Q: What does ωB97M-V/SMD//B3LYP-D4 give for Si-Si bond oxidation by HOCl in water (silicon cluster model SiH(SiH3)2-SiH3) (single-step oxidation in 1 M etchant, 3 extra water molecules treated explicitly) (remark: this method missed its lab check)?
A: The in vacuo electronic energy contribution to the free energy of activation at 25 °C is 105.5 kJ/mol, the continuum solvation contribution to the Gibbs energy of activation at 25 °C is -55.8 kJ/mol, the ΔZPE term of the free-energy barrier ΔG‡ at 25 °C is 3.9 kJ/mol, the finite-temperature enthalpy correction to the Gibbs free energy barrier (without ZPVE) at 25 °C is -1.8 kJ/mol and the entropic component of the activation free energy (−TΔS, 25 °C) is 55.5 kJ/mol.

Q: What does LC-ωPBE-D3(BJ)/SMD//B3LYP-D4 give for the H3O⁺-assisted cleavage of the Si–N bond of Si(NH2)3-NH2 (a Si3N4 model cluster) by H3PO4 in water (3 more waters included explicitly, 1 mol dm⁻³ etchant with its components already associated, proceeds associatively) (remark: this method missed its lab check; probably overstates the barrier, as another protonated group would leave first; ωB97M-V's Si-N barriers are far below those from measured etch rates)?
A: The largest free energy barrier at 25 °C measured from the reactants or any preceding on- or off-pathway minimum is 90.2 kJ/mol and the log10 of the reaction rate per bond in 1/s from the Eyring equation at 25 °C with the preassociated etchant complex at 1 M is -3.0.